Simulation summary

DFT-r2SCAN predicts that triclinic Cu1 O7 P2 Zn1 in P-1 (300 K) has a κ_lat of 4.5 W/mK, a κ_lat without phonon-isotope scattering of 4.6 W/mK, a phonon thermal conductivity κ_ph in grains of size 100 nm of 3.2 W/mK, a lattice component of thermal diffusivity of 1.9 mm²/s, a heat capacity at constant volume (C_v) of 2.44 MJ/(m³ K) and a heat-capacity-weighted anharmonic phonon linewidth as a percentage of frequency of 2.1.
r2SCAN + SOC gives 2H-CuInO2 in P63/mmc (remark: The undoped crystal's own electrons and holes change the coefficient by 10 μV/K or more up to 10¹⁹ per cm³ at 600 K and up to 10²⁰ at 900 K, and the second set's often at heavier doping and lower temperature too. Those values, of which some even have their sign reversed, hang on the gap, and on giving electrons and holes the same relaxation time. r2SCAN usually makes a gap too narrow. HSE06 gives these bands a gap of 1.68 eV) a relaxation-time-normalized electrical conductivity of the undoped crystal parallel to the a axis at 600 K of 0.028 ×10¹⁸ per Ω m s, a relaxation-time-normalized electrical conductivity of the undoped crystal parallel to the a axis at 900 K of 0.39 ×10¹⁸ per Ω m s, an intrinsic σ/τ along c at 600 K of 0.020 ×10¹⁸ per Ω m s and an intrinsic σ/τ along c at 900 K of 0.29 ×10¹⁸ per Ω m s.
r2SCAN+U predicts that mullite-type BiMn2O5 has a single-axis rms displacement u_rms (Bi, 0 K) of 0.030 Å, a single-axis rms displacement u_rms (Mn, 0 K) of 0.036 Å and a single-axis rms displacement u_rms (O, 0 K) of 0.055 Å.
DFT-r2SCAN gives hexagonal Al1 La3 Mn1 S7 in P6_3 (remark: without LO-TO splitting) a highest optical phonon frequency at Γ of 479 cm-1.
DFT-HSE06 predicts that the 3d5/2 core orbital of zirconium in tetragonal zirconium monosulfide in P4/nmm has a core-level binding energy referenced to the Fermi level of 178.68 eV.
DFT-r2SCAN gives PdSbSe in P213 a calculated E_g (with SOC) of 0.00 eV. In the lab, PdSbSe (phase not stated) shows a band gap of 0 eV (a metal, no gap).
HSE06 + SOC gives mobile electrons in orthorhombic strontium zincate in Pna2_1 a peak τ-scaled power factor σS²/τ at 300 K of 2.5 ×10¹⁰ W/(m K² s), a peak τ-scaled power factor σS²/τ at 600 K of 7.0 ×10¹⁰ W/(m K² s) and a peak τ-scaled power factor σS²/τ at 900 K of 13 ×10¹⁰ W/(m K² s).
r2SCAN and r2SCAN+rVV10 predicts that tetragonal Al2 Te5 in I4/m has a largest ω_LO among the polar modes of 335 cm-1.
r2SCAN+rVV10 gives rhombohedral Rh1 S8 Sb3 in R-3m a mean phonon frequency ⟨ω⟩ for Rh atoms of 194 cm-1, a mean phonon frequency ⟨ω⟩ for Sb atoms of 131 cm-1 and a mean phonon frequency ⟨ω⟩ for S atoms of 223 cm-1.
HSE06 + SOC predicts that cubic Ge1 Nb1 Rh1 in F-43m has a ratio of electrical conductivity to relaxation time at 900 K without doping of 0.0051 ×10¹⁸ per Ω m s.
HSE06 + SOC predicts that mobile electrons in tetragonal Al1 Ba1 F1 O4 Sr2 in I4/mcm has a thermopower at 300 K for a doping level of 1e+18 cm⁻³ of -422 uV/K, a thermopower at 300 K for a doping level of 1e+19 cm⁻³ of -244 uV/K, a thermopower at 300 K for a doping level of 1e+20 cm⁻³ of -139 uV/K and a thermopower at 300 K for a doping level of 1e+21 cm⁻³ of -53 uV/K.
r2SCAN + SOC predicts that mobile electrons in tetragonal Ag4 Se4 Ti1 in I-42m (remark: The undoped crystal's own electrons and holes change the coefficient by 10 μV/K or more up to 10¹⁸ per cm³ at 900 K, and the second set's often at heavier doping and lower temperature too. Those values hang on the gap, and on giving electrons and holes the same relaxation time. r2SCAN usually makes a gap too narrow. HSE06 gives these bands a gap of 1.92 eV) has a peak τ-scaled power factor σS²/τ at 300 K of 7.0 ×10¹⁰ W/(m K² s), a peak τ-scaled power factor σS²/τ at 600 K of 12 ×10¹⁰ W/(m K² s) and a peak τ-scaled power factor σS²/τ at 900 K of 15 ×10¹⁰ W/(m K² s).
r2SCAN+rVV10 predicts that monoclinic In2 Se5 in C2/m (remark: has imaginary modes) has a most imaginary phonon frequency of -96 cm-1, a frequency of the highest phonon mode of 261 cm-1 and a maximum longitudinal phonon frequency at the Gamma point of 258 cm-1.
DFT-r2SCAN predicts that Ba(O2)3 in C2/c has a heat of formation of -0.8 eV per atom.
DFT-r2SCAN gives the O 1s core level of Ba4Ta2O9 in P63/m (reference: IrO2, in space group 136) a core-electron binding energy (CEBE) measured from the VB top of 527.67 eV, a core-level shift of -2.33 eV, a core-level binding energy shift due to initial-state effects of -3.86 eV and a final-state screening contribution to the chemical shift of 1.53 eV.
r2SCAN + SOC gives mobile electrons in cubic trithorium tetraphosphide in I-43d (remark: The undoped crystal's own electrons and holes change the coefficient by 10 μV/K or more up to 10¹⁹ per cm³ at 600 K and up to 10¹⁹ at 900 K, and the second set's often at heavier doping and lower temperature too. Those values hang on the gap, and on giving electrons and holes the same relaxation time. r2SCAN usually makes a gap too narrow. HSE06 gives these bands a gap of 0.55 eV) a (PF/τ)_max (600 K, abs(S) ≥ 100 μV/K) of 12 ×10¹⁰ W/(m K² s) and a (PF/τ)_max (900 K, abs(S) ≥ 100 μV/K) of 26 ×10¹⁰ W/(m K² s).